| Crystal | Space group | Theory | Result |
|---|---|---|---|
| F3 Na1 Tl2 | I4/mmm, No. 139 | r2SCAN+rVV10 | formation enthalpy -2.19 eV/atom |
| Ca2MgPN | Ima2 | r2SCAN, of the electrons alone, at long wavelengths | n 2.659; optical anisotropy Δn 0.044 |